formula & symmetry & case & theory & remark & result & observed \\
\hline
MnGa & I-4m2 & - & r2SCAN meta-GGA & not the ground state & net magnetic moment μ 0.0 μ_B/atom & - \\
rhombohedral Bi2Te3 & R-3m & +2.4% uniaxial strain along [0001], other dimensions held & HISS & - & CBM effective mass 0.13 m_e & unstrained Bi2Te3 (tetradymite, R-3m): electron mass 0.58 m_e (density-of-states) \\
La3RuSi & Pm-3m & - & GGA-PBEsol & - & atomic volume 30 A^3/atom & - \\
Li5MnPt6 & Immm & - & HSE06 hybrid DFT & not the ground state & net magnetic moment μ 0.4 μ_B/atom & - \\